First-principles data

| formula | space group | case | functional | surface energy [J/m2] |
|---|---|---|---|---|
| Zr₂CN | R3̄m | (101̄4) face | r²SCAN+rVV10 | 1.87 |
| CuPd5S8 | F-43m | (111) surface | r²SCAN | 0.64 |